r2SCAN run on CoIn3Y4 in P4/mmm finished: Bader partial charge averaged over Y sites = 1.41 e, Bader partial charge averaged over Co sites = -1.59 e, Bader partial charge averaged over In sites = -1.35 e
r2SCAN run on Fe2RuTa3 in P4/mmm finished: Bader partial charge averaged over Ta sites = 0.93 e, Bader partial charge averaged over Fe sites = -0.77 e, Bader partial charge averaged over Ru sites = -1.26 e
r2SCAN run on LaCrRuP2 in I-4m2 finished: Bader partial charge averaged over La sites = 1.55 e, Bader partial charge averaged over Cr sites = 0.86 e, Bader partial charge averaged over Ru sites = -0.33 e, Bader partial charge averaged over P sites = -1.04 e
r2SCAN+rVV10 run on Cl4GeTl2 in I4/mmm finished: Bader partial charge averaged over Tl sites = 0.78 e, Bader partial charge averaged over Ge sites = 1.18 e, Bader partial charge averaged over Cl sites = -0.69 e
r2SCAN+U+rVV10 run on Cl7CrIn4 in C2/m finished: Bader partial charge averaged over In sites = 0.85 e, Bader partial charge averaged over Cr sites = 1.52 e, Bader partial charge averaged over Cl sites = -0.70 e
r2SCAN run on CaSn in I4/mmm finished: Bader partial charge averaged over Ca sites = 1.32 e, Bader partial charge averaged over Sn sites = -1.32 e
r2SCAN+U+rVV10 run on CoCsI4Rb in P21/m finished: Bader partial charge averaged over Cs sites = 0.84 e, Bader partial charge averaged over Rb sites = 0.84 e, Bader partial charge averaged over Co sites = 0.86 e, Bader partial charge averaged over I sites = -0.63 e
r2SCAN run on yttrium metaphosphate in Cc finished: Bader partial charge averaged over Y sites = 2.41 e, Bader partial charge averaged over P sites = 3.90 e, Bader partial charge averaged over O sites = -1.57 e
r2SCAN run on Ca2ZnMoN4 in Pmn21 finished: Bader partial charge averaged over Ca sites = 1.49 e, Bader partial charge averaged over Zn sites = 1.10 e, Bader partial charge averaged over Mo sites = 2.19 e, Bader partial charge averaged over N sites = -1.57 e
r2SCAN+rVV10 run on Cs3HfS8Y3 in R-3m finished: Bader partial charge averaged over Cs sites = 0.81 e, Bader partial charge averaged over Y sites = 2.03 e, Bader partial charge averaged over Hf sites = 2.29 e, Bader partial charge averaged over S sites = -1.35 e
r2SCAN+rVV10 run on C16H20FNO2 in P1 finished: Bader partial charge averaged over C sites = 0.22 e, Bader partial charge averaged over H sites = 0.05 e, Bader partial charge averaged over O sites = -1.21 e, Bader partial charge averaged over N sites = -1.27 e, Bader partial charge averaged over F sites = -0.67 e
r2SCAN run on As5CoTi10 in I422 finished: Bader partial charge averaged over Ti sites = 1.05 e, Bader partial charge averaged over Co sites = -1.55 e, Bader partial charge averaged over As sites = -1.79 e